| Formula | Method | Calculated excess of the least direct gap over the band gap by DD-RSH-CAM [eV] |
|---|---|---|
| defect pyrochlore potassium tantalate | DD-RSH-CAM with spin-orbit coupling | 0.25 |